Simulation summary

r2SCAN ΔSCF on r2SCAN+rVV10 geometries gives an O atom (in CH3O3S; bonded to S; one of 2 alike) of reacted MeSO3H (split into CH3O3S (on Si) and H (on O)) on dehydrated amorphous SiO2 with strained, exposed Si sites and 1.4 free OH/nm² (surface coverage 0.69 nm⁻²) (remark: not checked against measurements; one small patch, and a learned potential made the glass; the surface is metastable, as it has a lower form; other products may be lower) an O 1s XPS chemical shift from O bound to S in gas-phase methanesulfonic acid (MSA) of -0.13 eV. HISS gives the Ru_Si defect in 3C-SiC [No. 216] (total magnetic moment 1 μB for q = +1 and 0 μB for q = 0) (remark: such values missed their lab check) a photon energy of vertical emission on electron capture at charge +1, if radiative of 1.52 eV, a vertical photoionization energy for electron emission from charge state 0 of 2.02 eV, a vertical optical emission energy, defect to valence band, charge 0 before capture of 0.74 eV and a vertical hole photoionization energy of the defect in charge state +1 of 1.23 eV. PBE0-D3(BJ)//ωB97X-D3(BJ) gives the gas-phase abstraction Ru(MeCp)2 + OH → Ru(cyclo[C(CH2)CHCHCHCH])(MeCp) + H2O (remark: the same calculation in ωB97M-V missed its lab check on activation energies) an activation enthalpy at 298 K relative to the separated reactants on the doublet surface of -25.7 kJ mol⁻¹. DFT-r2SCAN gives a suspended 1 nm diameter [0001]-oriented nanowire of hexagonal TaSi2 [No. 180] (36-atom Ta12Si24 repeat unit, axial transport at 300 K) (remark: not checked against measurements; partly reconstructed from the ideal cut) a G_ball of 1.89 G₀, an area-normalized ballistic conductance of 0.185 ×10¹⁵ S/m², a ballistic conductance per unit area relative to bulk of 0.553 and a conductivity ratio σ/σ_bulk assuming equal, constant relaxation times of 0.194. DFT-HSE06 predicts that the Hf_Bi defect in rhombohedral Bi2Te3 (atoms exchanged with reservoirs of the pure elements) (remark: a hybrid suits this metal reservoir poorly; not checked against measurements) has a defect formation energy E^f for a mid-gap Fermi level of -1.94 eV, a ground-state defect charge for EF − EV = Eg/2 of 1 e and a formation energy in the +1 charge state with the Fermi level at the valence band maximum of -2.37 eV. DFT-HSE06 gives an In dangling-bond defect (two In–As back bonds, one In–O) in the interfacial region of HfO2 on In-terminated InAs(001) (0.3 Å into the InAs from interface 1, the upper cation-terminated (001) face of InAs against HfO2, total charge 0, reaction: among the atoms of In• + HF, a step that breaks As-In and F-H and forms As-H) (remark: one path at one site in one model; a more direct path may be much lower; not checked against measurements) a reverse barrier of 0.85 eV. r2SCAN ΔSCF on r2SCAN+rVV10 geometries predicts that a surface Ru atom (bonded to 6 Al and 4 Ru, and to 2 C of the adsorbate; 0.2 Å above the adsorbate-free surface's top heavy atom; one of 2 alike) beside intact adsorbed phenol on bare RuAl(110) (coverage 1.00 per nm²) (remark: its lab check passed, but had no case like this) has a ruthenium 3d5/2 core-electron binding energy shift (ΔCEBE) from the same level in the substrate of 0.22 eV, a Ru 3d5/2 CLS in the initial-state approximation, relative to the substrate peak of 0.20 eV and a screening component of the substrate-referenced ruthenium 3d5/2 binding-energy shift of 0.02 eV. r2SCAN+rVV10 gives the band of the bend of NH bonded to three Al (the higher in wavenumber of 2 such; one mode per cell) at the reacting site before the step O-H* + HfCl4 → O-HfCl3* + HCl on AlN(10-10) with 1 ML OH atop surface Al and 1 ML H atop surface N (one per site) (0.9 nm² supercell) (remark: not checked against measurements) an IR intensity per cell from the dynamic dipole normal to the surface of 0.1 km/mol. LAK on r2SCAN geometries gives heavily cadmium-doped GaAlAs2 (P-4m2) with 12.5% gallium-site substitution (1.4×10²¹ cm⁻³) (ordered alloy supercell, periodic charge-neutral doping, pristine r2SCAN lattice constants, SOC not included) (remark: the same calculation in HSE06 missed its lab check) a c-axis optical mass m*_opt (undoped host, rigid bands, same hole concentration) of 0.527 m_0 and an optical effective mass in the plane normal to c of the pure host with the Fermi level rigidly shifted to give the same hole density of 0.525 m_0. r2SCAN on HSE06 geometries gives a S_N-Li_Ga pair in wurtzite GaN [No. 186] (charge 0, spin 1/2, about Cs symmetry, nucleus: Ga with 4 N at 1.92 to 1.97 Å, 1.97 Å from the atom with the most spin) a nuclear quadrupole coupling constant (NQCC) of gallium-69 of 17.2 MHz and a Voronoi spin population of the atom of -0.004 electrons. HSE06 (partly with r2SCAN force constants) + T-matrix and Boltzmann transport predicts that Sr on Si's site in zinc-blende GeSi [F-43m] (ordered model, neutral, Sr relaxed off the site, like an interstitial beside a vacancy, 1e20 defects/cm³) (remark: the same calculation in r2SCAN missed its lab check; rough, as its electronic state depends on the k-points; the real, disordered material conducts heat much less well; rough, as an atom is too loosely held to be harmonic) has a lattice thermal conductivity at 300 K with defect scattering from the mass difference only of 79.3 W m-1 K-1 and a κL (300 K, defect IFC perturbation only) of 30.1 W m-1 K-1. DFT-r2SCAN predicts that Sb on Al's site in Ti2AlC [P63/mmc] has a partial charge on antimony from Bader analysis of -1.40 e, a μ(Sb) of 0 Bohr magnetons, a defect relaxation volume of 2.8 Å³, a closest Sb-Ti contact of 2.89 angstrom and a closest Sb-Al contact of 3.19 angstrom.